First-principles data

formula	symmetry	method	net magnetic moment [μB per atom]
Sc4GeTe3	Cmmm	r2SCAN	0.00